compound	symmetry	case	functional	remark	result
CFCCHC(CF2)O* → CF2CCHCCF* + O* on the Al-terminated θ-CuAl2(001) surface	-	-	r2SCAN+rVV10//rev-vdW-DF2	the same calculation in rev-vdW-DF2 missed its lab check	activation barrier relative to the adsorbed reactant 1.08 eV
pristine Rh(111)	-	C atom (in CH3Ga; bonded to 3 H and Ga) of reacted GaMe3 (split into CH3Ga (on Rh) and 2 × CH3 (on Rh)), coverage 1.01 × 10¹⁴ cm⁻²	r2SCAN+rVV10	other products may be lower	bonded C–H distance 1.09 Å; bonded C–Ga distance 1.95 Å; height above the topmost non-hydrogen atom of the adsorbate-free surface 3.9 Å
Cu	No. 225	vacancy-trapped oxygen, O neighboring 4 Cu, incl. vacancy formation, μ_O from O2(g)	r2SCAN	not checked against measurements	dissolution energy neglecting zero-point vibrations 0.33 eV; dissolution energy including zero-point vibrational energy 0.33 eV
bare α-quartz SiO2(0001), closed by siloxane bridges	-	-	HSE06//r2SCAN+rVV10	a thin slab's edges, which may be those of its other face	CBM vs. vacuum -1.98 eV
H-terminated Si(100)-(2×1) (one H per dimer atom)	-	etch step (*O)2(*SiH)SiF + HF(g) → (*O)(*SiH)SiF2 + *OH (HF breaking the Si-O back bond; O inserted in two of its back bonds), in-plane cell area of 1.18 nm²	transition-state theory on rev-vdW-DF2//r2SCAN+rVV10	r2SCAN+rVV10 missed its lab check on barriers	log₁₀ of the barrier-crossing rate (s⁻¹ per free site) from the gas phase at 25 °C and 1 Torr -4.4; log₁₀ of the barrier-crossing rate (s⁻¹ per free site) from the gas phase at 250 °C and 1 Torr -1.4; log₁₀ of the barrier-crossing rate (s⁻¹ per free site) from the gas phase at 600 °C and 1 Torr 0.2; log₁₀ of the surface reaction rate constant k (s⁻¹) from the adsorbed state at 25 °C -0.7; log₁₀ of the surface reaction rate constant k (s⁻¹) from the adsorbed state at 250 °C 4.6; log₁₀ of the surface reaction rate constant k (s⁻¹) from the adsorbed state at 600 °C 7.5
gaseous Ir(EtCp)(chd)	-	10 Pa in 100 Pa of N2, chd: 1,3-cyclohexadiene	unimolecular rate theory on PBE0-D3(BJ)	the same calculation in ωB97M-V missed its lab check on main-group rates; faster routes may be missing	log10(k_max / s⁻¹) for total one-step unimolecular decomposition at 100 °C, with k_max an upper bound -26.8; log10(k_max / s⁻¹) for total one-step unimolecular decomposition at 200 °C, with k_max an upper bound -17.1; log10(k_max / s⁻¹) for total one-step unimolecular decomposition at 300 °C, with k_max an upper bound -10.7; log10(k_max / s⁻¹) for total one-step unimolecular decomposition at 400 °C, with k_max an upper bound -6.2; lower-limit temperature for total one-step unimolecular decomposition at 0.01 s⁻¹ 530 °C
Nb2N	P-31m	Al on N's site, the lowest of the inequivalent sites	r2SCAN	-	Al Bader charge 0.39 e; local magnetic moment on Al 0.0 Bohr magnetons; V_rel 16.1 Å^3; minimum Al-Nb distance 2.42 Å
B1 LuS	-	-	PBEsol	not checked against measurements	SF, summed over both spins 33.6 Å⁻²; vF (Fermi-surface average) 10.3 ×10⁵ m/s; N(EF) 0.410 states/(eV atom)
Zr-doped InGaZnO4 (R3m, 4% of Ga sites, 4.9×10²⁰ cm⁻³)	-	Ga/Zn layer-ordered crystal, periodic neutral dopants, pristine r2SCAN cell, no SOC	TASK on r2SCAN geometries	not checked against measurements	relative band velocity at EF (doped/undoped, with the dopant-array band-folding correction) 0.99; retained spectral weight (unfolded band, Fermi surface) 99 %; zirconium admixture in the band at the Fermi energy 0.3 %; site-projected band weight at the Fermi surface (replaced atom, before doping) 0.8 %
Al2O3 (amorphous, 7.2 surface OH per nm²)	-	O atom (in CHO2; bonded to C; accepting an H bond from O) of reacted HCOOH (split into CHO2 (on Al) and H (on O)), coverage 0.90 × 10¹⁴ cm⁻²	PBEsol ΔSCF on r2SCAN+rVV10 geometries	one small patch, and a learned potential made the glass; the surface is metastable, as it has a lower form; other products may be lower	O 1s core ionization energy (relative to the vacuum level of the surface with no adsorbate, calibrated using one experimental peak) 537.61 eV; O 1s relative binding energy (substrate line set to zero) 1.57 eV
amorphous InGaZnO4 (a-InGaZnO4)	-	O atom (bonded to 2 Ga and 2 Zn; 2.48 Å from the defect) at interstitial H (charge -1; as H on metal; nearest metals In at 2.1 Å, In at 2.1 Å, Zn at 2.7 Å, Ga at 2.7 Å and In at 2.7 Å)	LAK on r2SCAN geometries	such values missed their lab check; a learned potential made the glass; usually not the lowest form at this charge	electric quadrupole coupling constant C_Q of the O-17 nucleus -3.35 MHz
amorphous mixed oxide of indium, gallium and zinc in the atomic proportions 2:2:1	-	O atom (bonded to 3 In and 1 Zn; 3.22 Å from the defect) at interstitial H (charge -1; as H on metal; nearest metals Ga at 1.8 Å, Zn at 1.9 Å, In at 2.0 Å, Ga at 3.3 Å and Zn at 3.7 Å)	LAK on r2SCAN geometries	such values missed their lab check; a learned potential made the glass; usually not the lowest form at this charge	electric quadrupole coupling constant C_Q of the O-17 nucleus -1.97 MHz
H-transfer step from adsorbed CH3CH2O to the Ru(0001) surface, CH3CH2O* → CH3CHO* + H*	-	-	r2SCAN+rVV10//rev-vdW-DF2	not checked against measurements	reaction energy with each species adsorbed separately -0.02 eV
the gas-phase dissociative ionization e⁻ + AsO(OH)2 → As(OH)2 + O⁺ + 2 e⁻	-	-	B2GP-PLYP-D3(BJ)//ωB97X-D3(BJ)	not checked against measurements	Eth (thermochemical, 0 K) 17.12 eV
gaseous Ni(NH2)2	-	name: diamidonickel	binary-encounter-Bethe (BEB) theory on Hartree-Fock orbitals with an ωB97M-V threshold	not checked against measurements; its ionization threshold is unsure; Hartree-Fock's electronic state may differ from DFT's	total electron impact ionisation cross-section at 10 eV 0.128 Å²; total electron impact ionisation cross-section at 12 eV 0.603 Å²; total electron impact ionisation cross-section at 15 eV 1.44 Å²; total electron impact ionisation cross-section at 20 eV 3.01 Å²; total electron impact ionisation cross-section at 30 eV 5.33 Å²; total electron impact ionisation cross-section at 50 eV 7.48 Å²
O–I pair (neutral atoms, isolated)	-	oxygen projectile, iodine target at rest, energies in the laboratory system, classical scattering by the repulsive branch of the lowest state identified	scalar-relativistic r2SCAN	not checked against measurements	Sn at 113 eV 71.1 eV Å²; Sn at 338 eV 128 eV Å²; Sn at 1126 eV 206 eV Å²; Sn at 3378 eV 282 eV Å²
Cu2O(100) with 5.6 bridging OH per 100 Å² (model for the native oxide on copper)	-	reaction O-H* + MoCl5 → O-MoCl4* + HCl at a full inhibitor layer of (dimethylamino)trimethylsilane (bound by SiMe3(NMe2) + H* → SiC3H9* + C2H7N; 2.8 per nm²), A = 1.43 nm², P = 10 Pa	transition-state theory on r2SCAN+rVV10	not checked against measurements; an unconfirmed saddle; with estimated vibrations	decadic logarithm of the reaction probability per incident molecule at 400 °C -11.6
reaction ZrI3* → ZrI2* + I* on Si-terminated ZrSi2(021) (axes c < a < b)	-	-	RPBE//rev-vdW-DF2	this method puts whole depositions too far uphill	reaction energy with each species adsorbed separately -0.24 eV
monoclinic HfO2	No. 14	vacancy-F pair (V_O–F_O), 3-fold Hf-coordinated O site (mean distance 2.08 Å) and 3-fold Hf-coordinated O site (mean distance 2.08 Å), total magnetic moment 0 μB for q = +3 and 1 μB for q = +2	HSE06 + one-dimensional multiphonon theory	the pair isn't bound at some charges; other routes probably dominate; such values missed their lab check badly, and real capture can be far faster	σn(T = 300 K) for direct multiphonon capture of an electron at a defect of charge +3 2.7e-16 cm²; σn(T = 150 K) for direct multiphonon capture of an electron at a defect of charge +3 1.5e-16 cm²; σn(T = 450 K) for direct multiphonon capture of an electron at a defect of charge +3 5.1e-16 cm²; nonradiative electron capture coefficient at 300 K, direct multiphonon emission, for a center initially in charge state +3 2.6e-09 cm³/s; thermal activation energy of σn near 300 K, electron capture at q = +3 0.04 eV
Al3Sc	No. 221	unsupported 3.07-nm-thick nanosheet with (111) faces, made, slab of 13 atomic layers, ordered H adlayer (3.5 atoms/nm²) on the top surface	r2SCAN	-	density of states at the Fermi energy per conductor atom 0.315 states/(eV atom)
MoCl5 on Si-terminated tetragonal MoSi2(112)	-	-	rev-vdW-DF2	this method missed its lab check on binding energies; some starts fell apart, so it may be short-lived	ΔG_ads (harmonic approximation, 200 °C, 10 Pa) -2.03 eV; ΔG_ads (harmonic approximation, 300 °C, 10 Pa) -1.74 eV; ΔG_ads (harmonic approximation, 400 °C, 10 Pa) -1.45 eV
adsorbed arsenic atom on freestanding single-layer arsenene (β phase)	-	-	HSE06	a charge is only barely stable	q at EF = E_VBM + Eg/2 0.00 e; upper end of the range of stable charges 1 e; smallest stable q (signed) -1 e
clean (110)-oriented GaAs surface	-	reaction Ga(CH3)3(g) → Ga(CH3)2* + CH3* (dissociative adsorption; Ga(CH3)2 goes to the As atom and CH3 to the Ga atom) at two bonded surface atoms (bare Ga and bare As), surface supercell of 1.35 nm²	r2SCAN+rVV10	-	zero-point energy correction to the reaction energy from the separated reactants to the product 0.06 eV
a single Ir adatom at an A step (with a square microfacet), with Sn in every second site of its edge, of Ir(111)	-	-	RPBE	the same calculation in r2SCAN+rVV10 missed its lab check on barriers; the adatom is metastable, as it's lower once it enters or rearranges the surface; the added element's arrangement is assumed	diffusion barrier for hops on the terrace above the step 0.359 eV; diffusion barrier for hopping along the lower step edge 1.091 eV; E_hop for descent over the step (from the upper edge) 0.867 eV; Ehrlich-Schwoebel (ES) barrier, hopping mechanism, as descent saddle minus terrace saddle 0.443 eV; downhill exchange barrier at the step, from the upper edge 0.076 eV; excess energy of the exchange-descent transition state over the terrace-diffusion transition state -0.349 eV